First-principles data

SnLiPS (Pca2₁, No. 29) / the Wannier-Mott model (on r²SCAN's masses and permittivity) (remark: by the Wannier-Mott model) / calculated binding energy of the exciton that the optical gap counts: 0.07 eV
barium zirconium selenide (BaZrSe₃) (Pnma, No. 62) / the Wannier-Mott model (on r²SCAN's masses and permittivity) (remark: by the Wannier-Mott model) / calculated binding energy of the exciton that the optical gap counts: 0.02 eV
LiZn₂GaSe₄ (lithium zinc gallium selenide) (I4̄2m, No. 121) / the Wannier-Mott model (on r²SCAN's masses and permittivity) (remark: by the Wannier-Mott model) / calculated binding energy of the exciton that the optical gap counts: 0.05 eV
Ba₂YGaTe₅ (barium yttrium gallium telluride) (Cmc2₁, No. 36) / the Wannier-Mott model (on r²SCAN's masses and permittivity) (remark: by the Wannier-Mott model) / calculated binding energy of the exciton that the optical gap counts: 0.04 eV
GaSe (Pbca) / the Wannier-Mott model (on r²SCAN's masses and permittivity) (remark: by the Wannier-Mott model) / calculated binding energy of the exciton that the optical gap counts: 0.02 eV